{"formula": "TiWPt2Si4", "sg": "P4/mmm", "case": "neutral missing Pt atom (next to 2 Pt, 8 Si and 4 W), 32-atom cell", "xc": "DFT-r2SCAN", "average outward displacement of the defect's nearest neighbors [Å]": -0.143, "maximum atomic displacement in the host lattice [Å]": 0.319}
{"formula": "Hf4Zr4C7N", "sg": "Cm", "case": "neutral missing Hf atom (site 3 of 4), 48-atom cell", "xc": "DFT-r2SCAN", "average outward displacement of the defect's nearest neighbors [Å]": 0.133, "maximum atomic displacement in the host lattice [Å]": 0.138}